Computed values

compound; case; method; remark; stable charge state at the a-HfO2 VBM [e]; defect charge state with the Fermi level at the conduction band edge of amorphous HfO2 [e]
near-interfacial V_O in an amorphous HfO2/SiO2 bilayer, both layers amorphous; depth in a-HfO2 = 2.7 Å, relative to interface 1; hybrid DFT (HSE06); "one site in one model; shallow levels aren't counted; includes a wider rearrangement of the stack; a lower structure may be missing"; 2; 0.00